[r2SCAN+rVV10] Al(110)/KNdTe2(10-14) stack: d_min (film–substrate) = 2.71 Å, interface dipole potential = 0.568 eV
[r2SCAN+rVV10] CuAu3(100)/rhombohedral CuAlO2(01-12) stack: d_min (film–substrate) = 2.17 Å, interface dipole potential = 0.840 eV
[r2SCAN+rVV10] Fm-3m Al(110) on Pmc21 ScAlN2(110) [wurtzite (10-10)]: d_min (film–substrate) = 1.91 Å, interface dipole potential = 1.77 eV
[r2SCAN+rVV10] PdSe(001)/Si(100) stack: d_min (film–substrate) = 2.33 Å, interface dipole potential = 0.337 eV
[r2SCAN+rVV10] MnAl(001)/monoclinic Al2O3(100) stack: d_min (film–substrate) = 2.16 Å, interface dipole potential = 1.04 eV
[r2SCAN+rVV10] Fm-3m Al(100) on I4/mmm KrF2(112): d_min (film–substrate) = 1.81 Å, interface dipole potential = -1.62 eV
[r2SCAN+rVV10] P-6m2 TaN(11-20) on P21/c BaO2H2(001): d_min (film–substrate) = 1.95 Å, interface dipole potential = 4.30 eV
[r2SCAN+rVV10] Se(10-10)/B(10-11) stack: d_min (film–substrate) = 1.98 Å, interface dipole potential = -0.0349 eV
[r2SCAN+rVV10] ScPt3(110)/BP(110) stack: d_min (film–substrate) = 2.11 Å, interface dipole potential = -0.650 eV
[r2SCAN+rVV10] Mo2GaC(0001)/MnPS3(001) stack: d_min (film–substrate) = 2.40 Å, interface dipole potential = -0.0620 eV
[r2SCAN+rVV10] NiS(11-20)/RbErS2(10-14) stack: d_min (film–substrate) = 2.23 Å, interface dipole potential = 1.49 eV
[r2SCAN+rVV10] Pm-3n Mo3Si(111) on R-3m Bi2Se3(0001): d_min (film–substrate) = 2.54 Å, interface dipole potential = -0.960 eV
[r2SCAN+rVV10] Ta4N5(100)/SrS(100) stack, coincidence cell 2: d_min (film–substrate) = 2.50 Å, interface dipole potential = 1.36 eV
[r2SCAN+rVV10] body-centered cubic W(100)/AlF3(01-12) stack: d_min (film–substrate) = 2.05 Å, interface dipole potential = -1.66 eV
[r2SCAN+rVV10] CdTe(110)/SrAl4O7(001) stack: d_min (film–substrate) = 2.17 Å, interface dipole potential = -1.14 eV
[r2SCAN+rVV10] RuO2(100)/rhombohedral BaTiO3(11-20) stack: d_min (film–substrate) = 1.92 Å, interface dipole potential = 1.06 eV
[r2SCAN+rVV10] Ti3Al(0001)/CaPdF6(01-12) stack: d_min (film–substrate) = 1.82 Å, interface dipole potential = -2.25 eV
[r2SCAN+rVV10] AuZn(110)/CaO2(001) stack: d_min (film–substrate) = 1.94 Å, interface dipole potential = 0.829 eV
[r2SCAN+rVV10] LaMg2(111)/ZnCN2(110) stack: d_min (film–substrate) = 2.36 Å, interface dipole potential = -1.14 eV
[r2SCAN+rVV10] Pm-3m Cu3Au(100) on P-3c1 Mg4Ta2O9(0001), fit 2: d_min (film–substrate) = 2.18 Å, interface dipole potential = 2.05 eV
[r2SCAN+rVV10] V3B2(100)/monoclinic Ga2O3(100) stack: d_min (film–substrate) = 2.09 Å, interface dipole potential = -0.322 eV
[r2SCAN+rVV10] Hf(0001)/BeO(10-10) stack, coincidence cell 3: d_min (film–substrate) = 2.30 Å, interface dipole potential = 1.18 eV
[r2SCAN+rVV10] Al(100)/RbF(100) stack, coincidence cell 2: d_min (film–substrate) = 1.77 Å, interface dipole potential = 2.08 eV
[r2SCAN+rVV10] body-centered cubic W(111)/YSF(0001) stack, coincidence cell 2: d_min (film–substrate) = 2.15 Å, interface dipole potential = -0.249 eV
[r2SCAN+rVV10] Zn(0001)/NaRhO2(0001) stack: d_min (film–substrate) = 2.90 Å, interface dipole potential = 2.50 eV
[r2SCAN+rVV10] Fm-3m Pt(110) on P-3m1 ThCu2P2(0001): d_min (film–substrate) = 2.32 Å, interface dipole potential = 0.942 eV
[r2SCAN+rVV10] Cr(100)/YCuO2(11-20) stack: d_min (film–substrate) = 1.89 Å, interface dipole potential = 0.913 eV
[r2SCAN+rVV10] ZrC(100)/HoN(100) stack: d_min (film–substrate) = 2.35 Å, interface dipole potential = 1.06 eV
[r2SCAN+rVV10] Fm-3m Ag(100) on Cmcm SnSe(010): d_min (film–substrate) = 2.78 Å, interface dipole potential = 0.349 eV
[r2SCAN+rVV10] Mg(0001)/orthorhombic SrZrO3(010) stack, coincidence cell 4: d_min (film–substrate) = 2.03 Å, interface dipole potential = 1.62 eV
[r2SCAN+rVV10] SiC2N4(100)/CrSi2(10-10) stack: d_min (film–substrate) = 1.83 Å
[r2SCAN+rVV10] PdTe2(0001)/RbPrSe2(10-14) stack: d_min (film–substrate) = 3.27 Å, interface dipole potential = 0.790 eV